r2SCAN+rVV10 gives a free-standing (101) slab of nonpolar orthorhombic (Pbcn) Hf0.5Zr0.5O2 with 12 cation layers (clean slab, Hf and Zr on alternating planes, indexed to a 4.9 × 5.7 × 5.2 Å bulk cell) (remark: not checked against measurements) a cation layer 7–8 spacing (numbering from the higher-E_vac side) of 1.746 Å, a cation layer 8–9 spacing (numbering from the higher-E_vac side) of 1.874 Å, a cation layer 9–10 spacing (numbering from the higher-E_vac side) of 1.650 Å, a cation layer 10–11 spacing (numbering from the higher-E_vac side) of 2.111 Å and a cation layer 11–12 spacing (numbering from the higher-E_vac side) of 1.207 Å.
r2SCAN+rVV10 predicts that an unsupported (101) nanosheet comprising 16 cationic layers of orthorhombic Pca21-HfO2 (polar along c, both faces bare and identified by their as-cleaved polarity) (remark: not checked against measurements; the film left that phase as it relaxed, and what it became depends on the search; the phase may yet survive in DFT; a lower form may have been missed) has an out-of-plane distance between metal-ion layers 7 and 8, numbered from the positively poled face of 1.650 Å, an out-of-plane distance between metal-ion layers 8 and 9, numbered from the positively poled face of 2.018 Å, an out-of-plane distance between metal-ion layers 9 and 10, numbered from the positively poled face of 1.590 Å, an out-of-plane distance between metal-ion layers 10 and 11, numbered from the positively poled face of 2.046 Å, an out-of-plane distance between metal-ion layers 11 and 12, numbered from the positively poled face of 1.563 Å and an out-of-plane distance between metal-ion layers 12 and 13, numbered from the positively poled face of 2.079 Å.